Simulation summary

When barium tin hafnium oxide (BaSnHf2O6) in No. 25 ((001) plane strained biaxially by +0.8%) is calculated with GGA-PBEsol, the energy relative to the unstrained cell is 1.480 meV/atom and the mean in-plane stress, positive in tension is 2.346 GPa.

We ran PET-OMAD-S (machine-learned potential) on lutetium gallium oxide (LuGaO3) in No. 194 ((0001) plane strained biaxially by -0.5%) and found that its energy relative to the unstrained cell is 0.596 meV/atom and its mean in-plane stress, positive in tension is -1.631 GPa.

When a sheet of GeS (biaxially strained in plane by +2%) is calculated with LAK (remark: doubtful: it relaxed to a cell whose proportions differ from the given one's by over 8%), the energy relative to the unstrained cell is 4.673 meV/atom and the mean in-plane stress, positive in tension is 0.846 N/m.

We ran GGA-PBEsol on SiO2 in Ima2 (-0.8% biaxial strain in the (001) plane) and found that its energy relative to the unstrained cell is 1.047 meV/atom and its mean in-plane stress, positive in tension is -0.822 GPa.